Simulation summary

Task: estimate the PBEsol result for the V-Cr-Fe compound V5CrFe4 (P4/mmm, no. 123) (remark: doubtful: the run may have ended in a false, metastable or unconverged electronic or spin state).
Answer: magnetic moment 0.15 μB/atom

Q: What does r²SCAN+rVV10 give for the Ti-Co-Pt compound TiCo4Pt (F-43m, no. 216) (remark: doubtful)?
A: The magnetic moment is 1.07 μB/atom.

Task: estimate the mBEEF result for the Mn-Co-Al-In compound MnCo4Al2In (Pmmm, no. 47).
Answer: magnetic moment 0.73 μB/atom

Q: What does r2SCAN give for the barium iron oxide BaFe4O7 (P63/m, no. 176) ([1-100] axis strained uniaxially by +0.75%) (remark: not the ground state)?
A: The magnetic moment is 1.67 μB/atom.

Q: What does SOGGA give for the Mn-Co-Zn compound Mn2CoZn (F-43m, no. 216) (remark: not the ground state)?
A: The magnetic moment is 1.68 μB/atom.

Task: estimate the r2SCAN result for the manganese aluminum silicide Mn3Al2Si (Cmmm, no. 65).
Answer: magnetic moment 1.25 μB/atom

Q: What does PBEsol give for the Mo-Ir-Co compound Mo2IrCo5 (Amm2, no. 38) (shear strain of +1.5% between the [010] and [100] directions)?
A: The magnetic moment is 0.19 μB/atom.

Task: estimate the mBJ result for the titanium iron germanide TiFe2Ge (Fm-3m, no. 225) (in the HfFe2Ge lattice) (remark: doubtful).
Answer: magnetic moment 0.60 μB/atom

Q: What does r2SCAN give for the zirconium vanadium nickel silicide Zr2VNi4Si4 (Imm2, no. 44)?
A: The magnetic moment is 0.10 μB/atom.

Task: estimate the PBEsol result for the magnesium zinc vanadium oxide Mg3ZnV2O8 (R-3m, no. 166) ([0001] axis strained uniaxially by -1.2%).
Answer: magnetic moment 0.14 μB/atom

Q: What does LAK give for the strontium osmium bismuth oxide Sr2OsBiO6 (R-3, no. 148) (in the Ba2OsBiO6 lattice) (remark: doubtful: the run may have ended in a false, metastable or unconverged electronic or spin state)?
A: The magnetic moment is 0.00 μB/atom.

Task: estimate the r2SCAN result for TiNb5C3N3 (P3m1, no. 156).
Answer: magnetic moment 0.12 μB/atom

Q: What does PBEsol+SOC give for the Fe-Pt-Ni compound Fe4PtNi (Cmmm, no. 65)?
A: The magnetic moment is 1.84 μB/atom.

Task: estimate the mBEEF result for the gadolinium hydride GdH3 (P63/mmc, no. 194) (biaxial ε∥ = -2%, (0001) plane).
Answer: magnetic moment 1.75 μB/atom

Task: estimate the HSE06 result for NpAsS (P4/nmm, no. 129) (biaxial ε∥ = +0.5%, (001) plane) (remark: doubtful: the k-mesh, or the interpolation on it, may be too coarse).
Answer: magnetic moment 1.25 μB/atom

Q: What does r²SCAN+rVV10 give for the copper cobalt selenide CuCoSe2 (P-4m2, no. 115) (remark: not the ground state)?
A: The magnetic moment is 0.73 μB/atom.

Q: What does r²SCAN+rVV10 give for the strontium cobalt oxide SrCo3O4 (Cmmm, no. 65)?
A: The magnetic moment is 1.00 μB/atom.

Q: What does r2SCAN give for Mo2Ru7Co3 (Pm)?
A: The magnetic moment is 0.26 μB/atom.

Task: estimate the r2SCAN result for the Mn-Au-Zn compound Mn2Au4Zn3 (C2/m, no. 12).
Answer: magnetic moment 0.96 μB/atom

Task: estimate the PBEsol result for the Mn-Pd-In compound Mn3Pd4In (I4/mmm, no. 139) (under 4 GPa pressure) (remark: not the ground state).
Answer: magnetic moment 1.60 μB/atom

Q: What does AK13 give for CdMoF6 (R-3)?
A: The magnetic moment is 0.25 μB/atom.

Task: estimate the HISS result for LaNiO2 (P4/mmm).
Answer: magnetic moment 0.25 μB/atom

Q: What does OFR2 give for the Fe-Pd compound Fe2Pd7 (P-31m, no. 162)?
A: The magnetic moment is 0.97 μB/atom.

Task: estimate the PBEsol result for the cobalt platinum silicide Co4PtSi5 (P4/m, no. 83).
Answer: magnetic moment 0.12 μB/atom